First-principles data

Calculations on ScO2 (C2/m) (-1.5% uniaxial strain along [100]) with BLYP yield a lowest zone-center optical phonon frequency (negative if imaginary) of 180.0 cm⁻¹.
With PET-MAD-S 1.6 (machine-learned potential), we obtain for AgHg2AlSe2S2 (Cm) a lowest zone-center optical phonon frequency (negative if imaginary) of 17.12 cm⁻¹.
With DFT (PBEsol), we obtain for ScGaN2 (Cm) (+2% uniaxial strain along [010], other dimensions held) a lowest zone-center optical phonon frequency (negative if imaginary) of 129.9 cm⁻¹.
Calculations on Ti2ZnGa (P4/mmm) with r2SCAN meta-GGA yield a lowest zone-center optical phonon frequency (negative if imaginary) of 153.1 cm⁻¹.